formula; space group; functional; remark; result
CaAuBi; R3m; r²SCAN+rVV10; -; "electrons per atom (filled shells, Au 5d) 9.7; band centre from the Fermi level (filled shells, Au 5d) -5.01 eV; electrons per atom (filled shells, Bi 6s) 1.8; band centre from the Fermi level (filled shells, Bi 6s) -11.34 eV; electrons per atom (filled shells, Bi 6p) 4.2; band centre from the Fermi level (filled shells, Bi 6p) -2.81 eV"
Ti2Te3; P21/m; r2SCAN; -; "Curie temperature 167 K; mean field temperature 543 K; Curie Weiss temperature 543 K; magnon bandwidth 594 meV"
Ca₆Au₂Ga; Fmmm, orthorhombic; r2SCAN; -; "reflectance (450 nm) 58 %; reflectance (550 nm) 74 %; reflectance (633 nm) 74 %; reflectance (650 nm) 74 %"
NaOsCl6; P42/m; r²SCAN+rVV10; -; "nearest neighbours (Os–Cl) 2.31 Å; nearest neighbours (Na–Cl) 2.75 Å"
Ba₂DyUO₆; I4/m, tetragonal; r²SCAN+U; 4f levels left out; "energy above hull 0.0 meV/atom; density 7.77 g/cm³; net moment without 4f moments 0.00 μB per formula unit"
RbZnRhF6; Imma; r2SCAN; -; "electrons per atom (filled shells, F 2p) 5.7; band centre from the valence band top (filled shells, F 2p) -4.31 eV"
AgCu₂F₆; P2₁/c, monoclinic; r2SCAN; -; formation energy -1.66 eV per atom
C6H4Cl2N2NiS; Pmma; r²SCAN+rVV10; -; "field gradient Vzz (Cl) -9.39 ×10²¹ V/m²; field gradient's asymmetry (Cl) 0.48; quadrupole coupling size (Cl) 18.5 MHz; highest NQR line (Cl) 9.63 MHz"
Sr2PbSe3; Immm; r²SCAN+rVV10; -; "mean Bader charge (Sr) 1.50 e; mean Bader charge (Pb) 0.96 e; mean Bader charge (Se) -1.32 e"
Ca3Ni7Al2; R-3m; r2SCAN; -; "reflectance (450 nm) 48 %; reflectance (550 nm) 58 %; reflectance (633 nm) 64 %; reflectance (650 nm) 65 %"
Cs₆TlAs₃; P2₁/m, monoclinic; r²SCAN+rVV10; -; "energy above hull 0.0 meV/atom; cohesive energy 2.17 eV/atom; density 5.17 g/cm³; formation energy with spin-orbit coupling -0.550 eV/atom"
Ba₂Rh₃AgSn₄; P4̄m2, tetragonal; r2SCAN; -; "reflectance (450 nm) 41 %; reflectance (550 nm) 52 %; reflectance (633 nm) 61 %; reflectance (650 nm) 61 %"